CsLaFeTaO6 (F-43m) by DFT-PBEsol → formation energy -2.39 eV/atom
In6SbAs5 (P3m1, #156), uniaxial strain ∥ [0001]: -3% by DFT (r2SCAN) → energy relative to the unstrained cell 7.614 meV/atom, uniaxial stress, positive in tension -2.706 GPa
K2CuBiBr6 (potassium copper bismuth bromide) (Fm-3m, #225) by RPBE → calculated band gap 0.74 eV
L11 CoPt (R-3m, #166) by MACE-MPA-0 (machine-learned potential) → elastic Debye temperature 366.3 K
HgZnSTe (P-4m2, #115) by MACE-MPA-0 (machine-learned potential) → volume 28.1 Å³/atom
AuO2F6 (P-1, #2), +1.5% isotropic strain within the (001) plane by r2SCAN+D3(BJ) → energy relative to the unstrained cell 0.020 meV/atom, mean in-plane stress, positive in tension 0.526 GPa
PbTi2NbO6 (lead titanium niobium oxide) (P4/mmm, #123) by DFT (LDA) → magnetic moment 0.00 μB/atom
Ti2PtPdSi2 (titanium platinum palladium silicide) (Pmn21, #31), uniaxial strain ∥ [001]: -2.4% by DFT (r2SCAN) → longest distance from Ti to its first shell of neighbours 3.370 Å, mean transverse strain 0.764 %